Calculated properties

rock-salt BaS (Fm-3m), O on S's site | r2SCAN+rVV10 with HSE06 band edges | number of unpaired electrons per defect of charge +2: 0.00 | number of unpaired electrons per defect of charge +1: 1 | number of unpaired electrons per defect of charge 0: 0.00
Sr2Sb2O5 (Pnma), (100) slab, outermost layer O, subsurface 2 Sb, from the bulk band edges | HSE06 | E_vac − E_CBM: 2.47 eV
Fe2NdSi2 (I4/mmm), (101) slab, outermost layer Nd, subsurface Fe | r2SCAN | work function: 2.17 eV
In2Au9Ag (P4/mmm), neutral missing indium atom (v_In), indium-rich environment | r2SCAN | energy of formation: 0.73 eV
AgO (P2_1/c), (10-1) slab, outermost layer O, subsurface 2 Ag | r2SCAN | work function: 5.64 eV
Sr6CaHfB6O18 (R-3), holmium incorporated on the calcium sublattice (Ho_Ca) | r2SCAN with HSE06 band edges (remark: 4f levels left out) | ε(+/0) − Ev: 5.14 eV | Ec − ε(+/0): 1.33 eV
Ta2S3 (P6_322), neutral missing sulfur atom (v_S), sulfur-rich environment | r2SCAN | unrelaxed defect formation energy: 4.33 eV | variation of the total magnetic moment: 0.0 μ_B
AgCu2NbSe4 (P-42m), Nb on Cu's site, in the growth that favours it most | r2SCAN+rVV10 with HSE06 band edges | formation energy at the VBM for charge state +2: 2.19 eV | formation energy at the VBM for charge state +1: 2.21 eV | formation energy at the VBM for charge state 0: 3.11 eV | formation energy at the VBM for charge state -1: 4.84 eV
ordered In0.5Ga1.5O3 (Cm), missing oxygen atom (v_O), Wyckoff site 2a, (x, y, z) = (0.31, 0, 0.41), atomic chemical potentials minimizing the defect formation energy | r2SCAN with HSE06 band edges (remark: further charges may be stable; The perfect crystal gains by a distortion that a defect or a carrier set off in another calculation, so it is probably unstable at 0 K, and these numbers are for the undistorted form) | defect formation energy at mid-gap: -1.24 eV
TiSc2CaO6 (R3), niobium incorporated on the titanium sublattice (Nb_Ti) | r2SCAN with HSE06 band edges | number of unpaired electrons per defect of charge +1: 0.00 | number of unpaired electrons per defect of charge 0: 1
Sr2MgH6 (P-3m1), Er on Sr's site, in equilibrium with the phases into which the crystal would decompose | r2SCAN with HSE06 band edges (remark: further charges may be stable) | defect formation energy at mid-gap: 0.38 eV
RuGaF6 (R-3), (11-20) slab, outermost layer 2 F, subsurface F, from the bulk band edges | HSE06 | ionization potential (IP): 8.63 eV
La3Pt2Si2N3 (I4/mmm), (101) surface, ending in Pt over Si | r2SCAN | work function: 3.46 eV
Pa3Sb4 (I-43d), (110) slab, outermost layer Pa, subsurface Sb | r2SCAN+rVV10 | work function: 3.15 eV
MoBa2O5 (P1), (011) slab, outermost layer O (out of BaO), subsurface O, MoO, Ba (out of BaO) and O, from the bulk band edges | HSE06 | ionization potential (IP): 5.88 eV
AlIn2Sb3 (I-4m2), antimony-on-indium antisite (Sb_In) | r2SCAN+rVV10 with HSE06 band edges | ZPL energy for hole capture by the 0 charge state: 0.54 eV | lattice reorganization energy λ (h⁺ capture, initial q = 0): 0.16 eV | ⟨ħω⟩ (h⁺ capture, initial q = 0): 18 meV | classical activation energy for non-radiative capture of a hole by the defect with charge 0: 0.22 eV | emission peak energy for radiative hole capture in charge state 0: 0.38 eV | PL FWHM (300 K, hole capture, initial charge 0): 0.22 eV